DFT results

Formula; Symmetry; Case; Method; Remark; Result
monoclinic Hf0.5Zr0.5O2, space group P21/c, with La on 6.25% and Ta on 6.25% of cation sites; -; in-plane lattice fixed to the polar phase's (001) plane at 0% biaxial strain, most stable orientation of this phase, one Hf14Zr14La2Ta2O64 special quasirandom structure; r2SCAN+rVV10; -; "density ρ 8.072 g/cm^3; effective polar-mode frequency 332 cm⁻¹"
Lu-doped wurtzite GaN with Lu on 16.7% of cation sites; -; (0001) film, ε_xx = ε_yy = 0%, single SQS cell (Ga40Lu8N48); r2SCAN+rVV10; -; "density ρ 6.966 g/cm^3; effective IR-active phonon frequency for E ⊥ c 533 cm⁻¹; effective polar phonon frequency parallel to c 486 cm⁻¹"
Pca2₁ Hf0.5Zr0.5O2 with 18.8% Sm on cation sites, compensated by vacancies on 4.69% of O sites; -; cell and ions relaxed to zero stress, single Hf13Zr13Sm6O61 SQS cell; r2SCAN+rVV10; "the polar phase is strongly distorted; a more distorted form of the stress-free polar phase is lower"; "density ρ 7.978 g/cm^3; effective polar-mode frequency 262 cm⁻¹"
tetragonal (P42/nmc) ZrO2 with La on 6.25% of the cation sites, Si on 3.12% of the cation sites and compensating vacancies on 1.56% of the O sites; -; stress-free, one quasi-random Zr29La2SiO63 cell; r2SCAN+rVV10; -; "density ρ 6.035 g/cm^3; effective polar-mode frequency 242 cm⁻¹"
polar orthorhombic (Pca21) HfO2; -; (001) film at +3% biaxial strain; r2SCAN+rVV10; -; "density ρ 10.112 g/cm^3; effective polar-mode frequency 273 cm⁻¹"
tetragonal (P42/nmc) ZrO2 with Mg on 3.12% of the cation sites and compensating vacancies on 1.56% of the O sites; -; clamped to the polar phase's (111) plane at -1% biaxial strain, in its own lowest orientation, one quasi-random Zr31MgO63 cell; r2SCAN+rVV10; -; "density ρ 6.009 g/cm^3; effective polar-mode frequency 207 cm⁻¹"
Sr-doped, O-deficient tetragonal Hf0.75Zr0.25O2 (P42/nmc) with Sr on 3.12% of cation sites and compensating vacancies on 1.56% of O sites; -; cell and ions relaxed to zero stress, single Hf23Zr8SrO63 SQS cell; r2SCAN+rVV10; the tetragonal cell is distorted, and is tetragonal only on average; "density ρ 9.228 g/cm^3; effective polar-mode frequency 246 cm⁻¹"
amorphous W4N (a-W4N); -; non-spin-polarized; r2SCAN; "not checked against measurements; a learned potential made the glass"; "density (ρ) 17.42 g/cm^3; density of states at the Fermi level 0.53 states/(eV atom)"
In-doped, O-deficient tetragonal HfO2 (P42/nmc) with In on 6.25% of cation sites and compensating vacancies on 1.56% of O sites; -; in-plane lattice fixed to the polar phase's (111) plane at +2% biaxial strain, most stable orientation of this phase, one Hf30In2O63 special quasirandom structure; r2SCAN+rVV10; the tetragonal cell is distorted, and is tetragonal only on average; "density ρ 10.135 g/cm^3; effective polar-mode frequency 229 cm⁻¹"
wurtzite Al0.75Sc0.25N doped with O (6.25% of anion sites), charge-compensated by cation vacancies (2.08% of cation sites); -; (0001) film, ε_xx = ε_yy = +1%, single SQS cell (Al35Sc12N45O3); r2SCAN+rVV10; -; "density ρ 3.296 g/cm^3; effective IR-active phonon frequency for E ⊥ c 611 cm⁻¹; effective polar phonon frequency parallel to c 502 cm⁻¹"
Ca-doped, O-deficient tetragonal Hf0.5Zr0.5O2 (P42/nmc) with Ca on 6.25% of cation sites and compensating vacancies on 3.12% of O sites; -; in-plane lattice fixed to the polar phase's (111) plane at -2% biaxial strain, most stable orientation of this phase, one Hf15Zr15Ca2O62 special quasirandom structure; r2SCAN+rVV10; the tetragonal cell is distorted, and is tetragonal only on average; "density ρ 7.986 g/cm^3; effective polar-mode frequency 296 cm⁻¹"
Ce-doped polar orthorhombic Hf0.5Zr0.5O2 (Pca2₁) with Ce on 6.25% of cation sites; -; (001) film, ε_xx = ε_yy = +2%, single SQS cell (Hf15Zr15Ce2O64); r2SCAN+rVV10; -; "density ρ 7.944 g/cm^3; effective polar-mode frequency 279 cm⁻¹"
Sc-doped wurtzite AlN with Sc on 25% of cation sites; -; (0001) film, ε_xx = ε_yy = +2%, single SQS cell (Al36Sc12N48); r2SCAN+rVV10; -; "density ρ 3.309 g/cm^3; effective IR-active phonon frequency for E ⊥ c 604 cm⁻¹; effective polar phonon frequency parallel to c 479 cm⁻¹"
monoclinic ZrO2, space group P21/c, with La on 6.25% and Mo on 3.12% of cation sites; -; cell and ions relaxed to zero stress, single Zr29La2MoO64 SQS cell; r2SCAN+rVV10; -; "density ρ 5.889 g/cm^3; effective polar-mode frequency 331 cm⁻¹"
TiN; Fm-3m; vacancies created by randomly removing N atoms, N-site fraction 12%, overall site fraction 5.8/100; PBEsol; -; "density ρ 5.38 g/cm^3; relative volume difference from the pristine crystal with the same number of sites (uncertain by 0.5 percentage points or more) -0.3 %"
Al3Ir; P63/mmc; vacancies created by randomly removing Ir atoms, Ir-site fraction 25%, overall site fraction 6.2/100; PBEsol; "the perfect host distorts too; many defects may have changed form on relaxing"; "density ρ 6.30 g/cm^3; relative volume difference from the pristine crystal with the same number of sites (uncertain by 0.5 percentage points or more) -2.6 %"
germanium-doped tetragonal-phase HfO2 (P42/nmc), doping level 25% of cation sites; -; cell and ions relaxed to zero stress, single Hf24Ge8O64 SQS cell; r2SCAN+rVV10; the tetragonal cell is distorted, and is tetragonal only on average; density ρ 9.395 g/cm^3
wurtzite-structure GaN containing 8.33 at.% calcium and 8.33 at.% hafnium relative to total cations; -; (0001) film, ε_xx = ε_yy = +2%, single SQS cell (Ga40Ca4Hf4N48); r2SCAN+rVV10; -; "density ρ 6.078 g/cm^3; effective IR-active phonon frequency for E ⊥ c 497 cm⁻¹; effective polar phonon frequency parallel to c 456 cm⁻¹"
Y,F-codoped monoclinic HfO2 (P21/c) with Y on 12.5% of cation sites and F on 6.25% of anion sites; -; cell and ions relaxed to zero stress, single Hf28Y4O60F4 SQS cell; r2SCAN+rVV10; -; "density ρ 9.429 g/cm^3; effective polar-mode frequency 339 cm⁻¹"
ZrAl in amorphous form; -; from a melt-quench simulation; PBEsol; a learned potential made the glass; "density (ρ) 5.05 g/cm^3; volume change from the Cmcm crystal with as many atoms (uncertain by 0.5 points or more) 1.2 %"
Ti5Si3; P63/mcm; vacancies created by randomly removing Si atoms, Si-site fraction 17%, overall site fraction 6.2/100; PBEsol; -; "density ρ 4.38 g/cm^3; relative volume difference from the pristine crystal with the same number of sites (uncertain by 0.5 percentage points or more) -2.7 %"
Pca2₁ Hf0.5Zr0.5O2 with 18.8% Al on cation sites, compensated by vacancies on 4.69% of O sites; -; cell and ions relaxed to zero stress, single Hf13Zr13Al6O61 SQS cell; r2SCAN+rVV10; -; "density ρ 7.388 g/cm^3; effective polar-mode frequency 313 cm⁻¹"
solid Zn2(C6H10NS2)4 (C6H10NS2 has SMILES S=C([S-])N1CCCCC1); -; molecular crystal, SG P-1, 1 f.u./primitive cell; rev-vdW-DF2; -; density ρ 1.637 g/cm^3
solid Zr(C14H18Si2)(NEt2)2 (C14H18Si2 has SMILES C[Si]1(C)c2ccc[c-]2[Si](C)(C)c2ccc[c-]21); -; molecular crystal, space group P21/c, 4 formula units per primitive cell; rev-vdW-DF2; -; "density ρ 1.382 g/cm^3; lattice parameter along the unique axis 9.076 Å"
wurtzite-phase AlN in which phosphorus occupies 8.33% of the anion positions; -; unstrained Al48P4N44 supercell; r2SCAN+rVV10; -; "density ρ 3.201 g/cm^3; effective IR-active phonon frequency for E ⊥ c 644 cm⁻¹; effective polar phonon frequency parallel to c 565 cm⁻¹"
Be-doped monoclinic Hf0.5Zr0.5O2 (P21/c) with Be on 3.12% of cation sites and charge-compensating vacancies on 1.56% of O sites; -; cell and ions relaxed to zero stress, single Zr16Hf15BeO63 SQS cell; r2SCAN+rVV10; -; "density ρ 7.724 g/cm^3; effective polar-mode frequency 350 cm⁻¹"
Nd-doped wurtzite AlN with Nd on 16.7% of cation sites; -; cell and ions relaxed to zero stress, single Al40Nd8N48 SQS cell; r2SCAN+rVV10; -; "density ρ 4.297 g/cm^3; effective IR-active phonon frequency for E ⊥ c 561 cm⁻¹; effective polar phonon frequency parallel to c 506 cm⁻¹"
titanium-doped tetragonal-phase ZrO2 (P42/nmc), doping level 37.5% of cation sites; -; cell and ions relaxed to zero stress, single Zr20Ti12O64 SQS cell; r2SCAN+rVV10; the tetragonal cell is distorted, and is tetragonal only on average; "density ρ 5.441 g/cm^3; effective polar-mode frequency 248 cm⁻¹"
polar orthorhombic (Pca21) Hf0.5Zr0.5O2 with Al on 3.12% of the cation sites and Ta on 3.12% of the cation sites; -; stress-free, one quasi-random Hf15Zr15AlTaO64 cell; r2SCAN+rVV10; -; "density ρ 8.229 g/cm^3; effective polar-mode frequency 307 cm⁻¹"
Sc-doped monoclinic ZrO2 (P21/c) with Sc on 6.25% of cation sites and charge-compensating vacancies on 1.56% of O sites; -; in-plane lattice fixed to the polar phase's (001) plane at -2% biaxial strain, most stable orientation of this phase, one Zr30Sc2O63 special quasirandom structure; r2SCAN+rVV10; -; "density ρ 5.854 g/cm^3; effective polar-mode frequency 369 cm⁻¹"
Y-doped, O-deficient tetragonal ZrO2 (P42/nmc) with Y on 6.25% of cation sites and compensating vacancies on 1.56% of O sites; -; in-plane lattice fixed to the polar phase's (111) plane at +1% biaxial strain, most stable orientation of this phase, one Zr30Y2O63 special quasirandom structure; r2SCAN+rVV10; -; "density ρ 5.963 g/cm^3; effective polar-mode frequency 215 cm⁻¹"
Ca-doped monoclinic ZrO2 (P21/c) with Ca on 3.12% of cation sites and charge-compensating vacancies on 1.56% of O sites; -; in-plane lattice fixed to the polar phase's (001) plane at +2% biaxial strain, most stable orientation of this phase, one Zr31CaO63 special quasirandom structure; r2SCAN+rVV10; -; "density ρ 5.685 g/cm^3; effective polar-mode frequency 347 cm⁻¹"